At the LAK on r2SCAN geometries level, a Ga atom (neighbours O at 1.84, 1.85 and 1.90 Å; H at 1.63 Å; nearest metal Ga at 3.12 Å; 1.63 Å from the defect) at an O vacancy holding one H (charge 0; as H on metal; the missing O was bonded to 3 Ga; nearest metals Ga at 1.6 Å, Ga at 1.9 Å, Ga at 2.1 Å, Ga at 3.6 Å and Ga at 3.6 Å) in amorphous Ga-Zn oxide (Ga:Zn = 2:1) (remark: a learned potential made the glass; this form is never the stable one in HSE06) shows a s contribution to the local spin moment in the PAW sphere of 0.031 electrons, a spin-up minus spin-down p occupancy of the atom's PAW sphere of 0.038 electrons and a nd↑ − nd↓ in the atom's PAW sphere of 0.007 electrons.

At the HSE06 on r2SCAN geometries level, an H atom (neighbours Zn at 1.94 Å (which has 4 O); nearest O at 2.18 and 2.59 Å) with the most spin in its sphere at interstitial H (charge 0; as H on metal; nearest metals Zn at 1.9 Å, Ga at 2.7 Å, Ga at 3.0 Å, Ga at 3.2 Å and Zn at 3.4 Å) in amorphous phase of In-Ga-Zn-O with 1:2:1 cation stoichiometry (remark: a learned potential made the glass; the structure isn't a minimum in HSE06; this form is never the stable one in HSE06) shows a s contribution to the local spin moment in the PAW sphere of 0.316 electrons.